First-principles data

Within r2SCAN, rock-salt GdN is found to have a magnetic moment of 3.50 Bohr magnetons per atom. In experiments on GdN (Fm-3m), the saturation moment per atom is 3.3 μB (0 K).

CaTaCu₂As₃ in C2 was studied in r2SCAN, where its magnetic moment equals 0.00 Bohr magnetons per atom.

Within r2SCAN, Hf₂Mn₄Zn₃C₃ in C2/m is found to have a magnetic moment of 0.00 Bohr magnetons per atom.

Within r2SCAN+rVV10, CuAuSe₂ in C2/m is found to have a magnetic moment of 0.00 Bohr magnetons per atom.

Ca₂Pd₂O₅ in R-3m was studied in r2SCAN, where its magnetic moment equals 0.00 Bohr magnetons per atom.

KFeF₄ in Pnma was studied in r2SCAN+U, where its magnetic moment equals 0.00 Bohr magnetons per atom.

Within r2SCAN+U, Mn₃VO₄ in Cmmm is found to have a magnetic moment of 0.00 Bohr magnetons per atom.

Within r2SCAN+rVV10, In4As2Se3 in P-6m2 is found to have a magnetic moment of 0.00 Bohr magnetons per atom.

AuAlSi₂ in R-3m was studied in r2SCAN, where its magnetic moment equals 0.00 Bohr magnetons per atom.

Within r2SCAN, Sr₆TiRu₃VO₁₈ in R3 is found to have a magnetic moment of 0.00 Bohr magnetons per atom.

Within r2SCAN+U, SrZnO₂ in Cmcm is found to have a magnetic moment of 0.00 Bohr magnetons per atom.

Within r2SCAN, WNF in Pnma (remark: the magnetic order is undecided) is found to have a magnetic moment of 0.16 Bohr magnetons per atom.

orthorhombic perovskite CaCrO₃ was studied in r2SCAN+U, where its magnetic moment equals 0.00 Bohr magnetons per atom.

Tl2NpO6 in Pbcn was studied in r2SCAN (remark: the magnetic order is undecided), where its magnetic moment equals 0.00 Bohr magnetons per atom.

Within r2SCAN, BaSr5As3 in Fmmm is found to have a magnetic moment of 0.00 Bohr magnetons per atom.

Within r2SCAN+U+rVV10, MnGeTeO₆ in P321 (remark: the magnetic order is undecided) is found to have a magnetic moment of 0.19 Bohr magnetons per atom.

BeSi₂Sb₂ in C2 was studied in r2SCAN+rVV10, where its magnetic moment equals 0.00 Bohr magnetons per atom.

NiSnTe3 in Pnma was studied in r2SCAN+rVV10, where its magnetic moment equals 0.00 Bohr magnetons per atom.

Within r2SCAN, MoPdAg₂ in P-1 is found to have a magnetic moment of 0.00 Bohr magnetons per atom.

Within r2SCAN+U+rVV10, FeNb₂O₇ in P-1 is found to have a magnetic moment of 0.05 Bohr magnetons per atom.

Sr2TaP2 in Pmmn was studied in r2SCAN, where its magnetic moment equals 0.00 Bohr magnetons per atom.

Within r2SCAN+U, CoMn₂WO₆ in R3 is found to have a magnetic moment of 0.00 Bohr magnetons per atom.

CaY₅Ni₂N₆ in P4mm was studied in PBEsol (remark: the magnetic order is undecided), where its magnetic moment equals 0.04 Bohr magnetons per atom.

Within r2SCAN+rVV10, La₅Sb₄P in I4/mmm is found to have a magnetic moment of 0.00 Bohr magnetons per atom.